Calculated properties

At the r²SCAN+rVV10//rev-vdW-DF2 level, CH2C(CH)OH on Ru(10-15) (remark: the same calculation in rev-vdW-DF2 missed its lab check) shows a formation energy relative to CH4(g), H2O(g) and H2(g) of 2.40 eV.
According to RPBE//rev-vdW-DF2, CH3CHI* on Mo(110) at an acac precoverage of 2.3 nm⁻² (1.75 nm² cell, acac: acetylacetonate) (remark: the same calculation in rev-vdW-DF2 missed its lab check on clean surfaces; an adsorbed state may be short-lived) has a formation energy relative to CH4(g), HI(g) and H2(g) of 3.24 eV.
At the r²SCAN+rVV10//rev-vdW-DF2 level, cyclo[CCH2CHCHCHCHCHCH] adsorbed on Si-terminated PtSi(011) (axes b < a < c) (remark: the same calculation in rev-vdW-DF2 missed its lab check) shows a reaction energy of formation from gaseous CH4 and gaseous H2 of 8.83 eV.
According to DD-PBE0, a-InGaZnO4:Cl_i (at a site where it rests at charge -1 as a chloride ion, with Cl bonded to In at 2.65 Å, Zn at 2.75 Å, Zn at 2.75 Å, In at 2.95 Å, Fermi level at the conduction band minimum, against ½Cl2) (remark: a learned potential made the glass; not checked against measurements; one site in one model) has an energy required to form the defect in charge state -1 of -1.32 eV.
At the rev-vdW-DF2 level, AlH3Cl adsorbed on Al/Sc-terminated Al3Sc(111) (remark: this method missed its lab check; some starts fell apart, so it may be short-lived) shows a reaction energy of formation from solid aluminum, gaseous HCl and gaseous H2 of -1.88 eV.
At the r²SCAN+rVV10//rev-vdW-DF2 level, Rh(CH2CHCHCH2)Cp adsorbed on Rh(111) (remark: the same calculation in rev-vdW-DF2 missed its lab check; some starts fell apart, so it may be short-lived; the slab's lower magnetic state isn't used) shows a formation energy (against Rh(CH2CHCHCH2)Cp(g)) of -3.29 eV and a reaction energy of formation from solid rhodium, gaseous CH4 and gaseous H2 of 8.83 eV.
At the r2SCAN level, an H interstitial near where Al2O3 meets the (0001) face of GaN (3.7 Å into the amorphous Al2O3 from interface 1, the Ga face, (0001), of GaN against Al2O3, bonded to 1 O at charge +1, bonded to 2 Al at charge -1, Fermi level at the VBM of GaN, against H2 molecules) (remark: one site in one model; its depth differs with its charge; not checked against measurements) shows a formation energy of the +1 charge state of -1.56 eV.
At the HISS level, interstitial O in amorphous In-Ga-Zn-O with an In:Ga:Zn atomic ratio of 10:1:1 (at a site where it rests at charge 0 as a peroxide ion, with O bonded to In at 2.28 Å, In at 2.28 Å, and O bonded to Ga at 1.92 Å, In at 2.23 Å, In at 2.60 Å, Fermi level at the conduction band minimum, against ½O2) (remark: a learned potential made the glass; not checked against measurements, and a related check on crystals missed; a single hole may be bound too weakly; one site in one model; includes a lasting rearrangement of the glass) shows an energy required to form the defect in charge state -1 of 0.07 eV.
According to rev-vdW-DF2, Al(hfac) adsorbed on Ir(111) (hfac: hexafluoroacetylacetonate) (remark: this method missed its lab check) has a formation energy relative to Al(s), H2O(g), CH4(g), HF(g) and H2(g) of 6.01 eV.
At the HISS level, interstitial F in amorphous Ga2O3 (at a site where it rests at charge -1 as a fluoride ion, with F bonded to Ga at 2.00 Å, Ga at 2.14 Å, Fermi level at the conduction band minimum, against ½F2) (remark: a learned potential made the glass; not checked against measurements; one site in one model) shows an energy required to form the defect in charge state -1 of -4.66 eV.
According to rev-vdW-DF2, CH2OH/CoSi2(111) (Si-terminated) (remark: this method missed its lab check) has a formation energy relative to CH4(g), H2O(g) and H2(g) of 1.14 eV.
At the optB88-vdW//rev-vdW-DF2 level, CH2CH adsorbed on Ni/Si-terminated NiSi(111) (remark: the same calculation in rev-vdW-DF2 missed its lab check) shows a reaction energy of formation from gaseous CH4 and gaseous H2 of 0.85 eV.
According to r2SCAN, a Si vacancy close to the SiO2/4H-SiC interface, SiO2 covering both polar faces of the 4H-SiC (6.4 Å into the 4H-SiC from interface 2, the C face, (000-1), of 4H-SiC against SiO2, at a site bonded to 4 C, Fermi level at the VBM of 4H-SiC, against Si) (remark: one site in one model; the defect moves or rebonds away from this site; a broken-symmetry spin state; not checked against measurements) has a formation energy of the 0 charge state of 7.43 eV.
According to RPBE, V_Al–V_Al divacancy in Al in No. 225 (remark: the same calculation in r2SCAN missed its lab check on diffusion in compounds, but not in pure metals) has a defect formation energy of 1.29 eV.
At the RPBE//rev-vdW-DF2 level, CH3NC(CH2)N/RuAl(100) (Al-terminated) (remark: the same calculation in rev-vdW-DF2 missed its lab check) shows a formation energy relative to CH4(g), NH3(g) and H2(g) of 3.51 eV.
According to r2SCAN, interstitial F in amorphous In-Ga-Zn oxide (In:Ga:Zn = 3:2:1) (at a site where it rests at charge -1 as a fluoride ion, with F bonded to Ga at 1.91 Å, In at 2.49 Å, Fermi level at the conduction band minimum, against ½F2) (remark: a learned potential made the glass; not checked against measurements; one site in one model) has an energy required to form the defect in charge state -1 of -3.28 eV.
According to r²SCAN+rVV10//rev-vdW-DF2, adsorbed CH3CNCH2 on Al-terminated θ-CuAl2(001) (remark: the same calculation in rev-vdW-DF2 missed its lab check) has a formation energy relative to CH4(g), NH3(g) and H2(g) of 2.93 eV.
At the RPBE//rev-vdW-DF2 level, SiCl3 adsorbed on Si-terminated tetragonal MoSi2(112) precovered with 16.9 F per nm² (1.24 nm² cell) (remark: the same calculation in rev-vdW-DF2 missed its lab check on clean surfaces; the surface itself rearranges; the layer rearranges into a higher form than its reference, and a lower one may exist; may include a further rebuilding of the surface) shows a formation energy relative to HCl(g), SiH4(g) and H2(g) of -0.23 eV.
At the r²SCAN+rVV10//rev-vdW-DF2 level, CH3N(CH3)CH2CHN(CH3)CH3 on Co(0001) (remark: the same calculation in rev-vdW-DF2 missed its lab check) shows a formation energy relative to CH4(g), NH3(g) and H2(g) of 5.07 eV.
At the rev-vdW-DF2 level, CH2CH adsorbed on Hf/N-terminated HfN(100) (remark: this method missed its lab check; the program warned about an electronic state) shows a reaction energy of formation from gaseous CH4 and gaseous H2 of 2.00 eV.